{"formula": "Ti substituting for one Si atom 2.1 Å beneath the Ru/Si-terminated (110) surface of CsCl-type RuSi", "xc": "rev-vdW-DF2", "remark": "this method missed its lab check on pure metals", "Ti_Si defect formation energy with chemical potentials from solid Ti and solid Si [eV]": -1.10, "segregation energy relative to the equivalent site 4.2 Å below the surface (negative if this site is favored) [eV]": -0.11}
{"formula": "Si-terminated (112) slab of tetragonal MoSi2 with Sn substituted at one Si site 2.5 Å below the surface", "xc": "BEEF-vdW on rescaled rev-vdW-DF2 geometries", "remark": "the same calculation in rev-vdW-DF2 missed its lab check on pure metals", "substitutional energy of Sn at the Si site (reference states: crystalline α-Sn and Si) [eV]": 2.31, "segregation energy relative to the equivalent site 4.4 Å below the surface (negative if this site is favored) [eV]": 0.32}
{"formula": "Mg substituting for one Al atom in the first atomic layer of Al-terminated γ-TiAl(110)", "case": "hkl relative to the axes of the 4-atom unit cell", "xc": "rev-vdW-DF2", "remark": "this method missed its lab check on pure metals", "Mg_Al defect formation energy with chemical potentials from solid Mg and solid Al [eV]": 0.20, "segregation energy relative to the equivalent site 5.5 Å below the surface (negative if this site is favored) [eV]": -1.16}
{"formula": "single Ge-for-Mo substitution 2.4 Å under the terminating Si plane of Mo3Si(110)", "xc": "rev-vdW-DF2", "remark": "this method missed its lab check on pure metals", "Ge_Mo defect formation energy with chemical potentials from solid Ge and solid Mo [eV]": 1.71, "segregation energy relative to the equivalent site 4.1 Å below the surface (negative if this site is favored) [eV]": 0.02}
{"formula": "Br_Sc defect 2.6 Å beneath the Al/Sc-terminated (111) surface of Al3Sc", "case": "Br does not stay on-site when relaxed", "xc": "BEEF-vdW on rescaled rev-vdW-DF2 geometries", "remark": "the same calculation in rev-vdW-DF2 missed its lab check on pure metals", "reaction energy for substituting Br for Sc, consuming HBr(g) and yielding ½ H2(g) and Sc(s) [eV]": 3.33, "segregation energy relative to the equivalent site 4.9 Å below the surface (negative if this site is favored) [eV]": -1.50}
{"formula": "W substituting for one Cu atom at a depth of 2.1 Å in Cu(111)", "xc": "r2SCAN+rVV10 on rescaled rev-vdW-DF2 geometries", "remark": "the same calculation in rev-vdW-DF2 missed its lab check on pure metals", "W_Cu defect formation energy with chemical potentials from solid W and solid Cu [eV]": 2.46, "segregation energy relative to the equivalent site 4.1 Å below the surface (negative if this site is favored) [eV]": 0.09}
{"formula": "Rh in place of one Cu atom 1.0 Å below the Al-terminated θ-CuAl2(001) surface", "xc": "BEEF-vdW on rescaled rev-vdW-DF2 geometries", "remark": "the same calculation in rev-vdW-DF2 missed its lab check on pure metals", "Rh_Cu defect formation energy with chemical potentials from solid Rh and solid Cu [eV]": -1.84, "segregation energy relative to the equivalent site 3.5 Å below the surface (negative if this site is favored) [eV]": -0.11}
{"formula": "single Si_Ru defect on a site 0.8 Å under the stepped (10-15) surface of Ru", "xc": "rev-vdW-DF2", "remark": "this method missed its lab check on pure metals", "Si_Ru defect formation energy with chemical potentials from solid Si and solid Ru [eV]": -1.53, "segregation energy relative to the equivalent site 3.9 Å below the surface (negative if this site is favored) [eV]": -1.14}
{"formula": "I in place of one Si atom 3.1 Å below the Ni-terminated δ-Ni2Si(100) surface", "case": "axes b < a < c", "xc": "r2SCAN+rVV10 on rescaled rev-vdW-DF2 geometries", "remark": "the same calculation in rev-vdW-DF2 missed its lab check on pure metals; the clean slab may be magnetic; metastable, as a structure with a displaced host atom lies lower", "reaction energy for substituting I for Si, consuming HI(g) and yielding ½ H2(g) and Si(s) [eV]": 4.32}
{"formula": "single Si_Mo defect on a site 4.0 Å under the stepped (321) surface of Mo", "xc": "rev-vdW-DF2", "remark": "this method missed its lab check on pure metals", "Si_Mo defect formation energy with chemical potentials from solid Si and solid Mo [eV]": -0.36}
{"formula": "Al/Ir-terminated IrAl(110) with one Al atom 4.4 Å below the surface replaced by Cl", "xc": "rev-vdW-DF2", "remark": "this method missed its lab check on pure metals", "reaction energy for substituting Cl for Al, consuming HCl(g) and yielding ½ H2(g) and Al(s) [eV]": 6.91}
{"formula": "substitutional Sb atom in the topmost atomic layer of the stepped Ir(211) surface", "xc": "rev-vdW-DF2", "remark": "this method missed its lab check on pure metals", "formation energy of substitutional Sb at the Ir site relative to SbH3(g) − 3/2 H2(g) and Ir(s) [eV]": -3.85, "segregation energy relative to the equivalent site 4.6 Å below the surface (negative if this site is favored) [eV]": -3.82}
{"formula": "amorphous Hf41Si11N48 with one Hf atom replaced by Ag", "case": "sample mean, one value per site", "xc": "PBEsol on r2SCAN geometries", "remark": "not checked against measurements; a learned potential made the glass", "substitution energy with bulk Ag and bulk Hf as reference states [eV]": 3.78}
{"formula": "substitutional In on one Si site 4.5 Å below the Si-terminated IrSi(011) surface", "case": "lattice constants ordered b < a < c", "xc": "RPBE on rescaled rev-vdW-DF2 geometries", "remark": "the same calculation in rev-vdW-DF2 missed its lab check on pure metals; a whole plane shifted sideways, so it may depend on the slab's size", "formation energy of substitutional In at the Si site relative to InH3(g) − 3/2 H2(g) and Si(s) [eV]": 0.42}
{"formula": "Mo in place of one Ti atom 2.2 Å below the TiN(100) surface", "xc": "r2SCAN+rVV10 on rescaled rev-vdW-DF2 geometries", "remark": "the same calculation in rev-vdW-DF2 missed its lab check on pure metals", "Mo_Ti defect formation energy with chemical potentials from solid Mo and solid Ti [eV]": 3.08, "segregation energy relative to the equivalent site 4.2 Å below the surface (negative if this site is favored) [eV]": -0.31}
{"formula": "Ga_Si defect 1.4 Å beneath the Si-terminated MnP-type RhSi(011) surface", "case": "lattice constants ordered b < a < c", "xc": "r2SCAN+rVV10 on rescaled rev-vdW-DF2 geometries", "remark": "the same calculation in rev-vdW-DF2 missed its lab check on pure metals", "formation energy of substitutional Ga at the Si site relative to GaH3(g) − 3/2 H2(g) and Si(s) [eV]": -0.76, "segregation energy relative to the equivalent site 4.2 Å below the surface (negative if this site is favored) [eV]": 0.09}